Computed values

At the MACE-MPA-0 (machine-learned potential) level, GaIn3O6 (space group Cm, #8) shows an average volume per atom of 13 Å3/atom.